Computed values

Task: estimate the r²SCAN on HSE06 geometries result for gold on the gallium site (Au_{Ga}) in wurtzite gallium nitride (charge -1, spin 1/2, about C3v symmetry, nucleus: Ga with 4 N at 1.95 to 1.96 Å, 5.15 Å from the atom with the most spin) (remark: the isotropic part lacks core polarization; in a test radical the isotropic part was over 25% off the all-electron value).
Answer: Fermi contact term for ⁶⁹Ga 26.4 MHz and dipolar hyperfine coupling T(⁶⁹Ga) (A∥ = A_iso + 2T) 1.86 MHz

Q: What does DFT-HSE06 give for a pair made of an oxygen vacancy defect and an oxygen vacancy defect (Vac_{O}–Vac_{O}) in beta-gallium oxide (C2/m, No. 12) (charge +1, spin 1/2, on the O site with 3 Ga at a mean 1.91 Å and the O site with 3 Ga at a mean 1.87 Å, about C1 symmetry, nucleus: Ga with 5 O at 1.90 to 2.03 Å, 3.57 Å from the atom with the most spin) (remark: this charge is never the stable one; the isotropic part lacks core polarization)?
A: The Fermi contact term for ⁶⁹Ga is 183 MHz and the dipolar hyperfine coupling T(⁶⁹Ga) (A∥ = A_iso + 2T) is 11.4 MHz.